Simulation summary

Q: What does DFT-HSE06 give for the (010) surface of InGa3AsPSb2 [Cm] (10.5 Å film)?
A: The theoretical smallest direct gap is 1.437 eV.

Task: estimate the DFT-PBE result for a P dopant on a Se site (site 1 of 2) in KNaLi2Se2 [P4mm] (6.25% P-doped, under +1% (001) epitaxial strain).
Answer: lattice constant a 4.409 Å, lattice constant c 7.112 Å, mean distance from the doped site to its 4 nearest neighbours 2.630 Å and change in volume per atom 0.029 %

Q: What does PBE+rVV10L give for the (010) surface of Hf2TiCN2 [Imm2] (9.0 Å film)?
A: The work function is 2.86 eV.

Q: What does PBE0@PBE give for the SiGe(0 1 0) surface [Cm] (7.9 Å film with H-terminated surfaces)?
A: The theoretical smallest direct gap is 2.490 eV.

Q: What does DFT-PBEsol give for the costibite CoSbS(1 0 0) surface [Pmn2_1] (slab thickness = 3.6 Å)?
A: The surface energy is 0.90 J/m².

Q: What does DFT-r2SCAN give for the Pb4S3Se(11-20) surface [R-3m] (slab thickness = 10.7 Å)?
A: The electron affinity is 4.16 eV.

Q: What does DFT-PBE give for the MnCoNi2(1 1 0) surface [Pmmm] (slab thickness = 8.3 Å)?
A: The largest spin moment on one atom is 3.684 μB.

Q: What does DFT-PBE give for GaAlO3 [Cm]?
A: The formation energy is -2.37 eV per atom.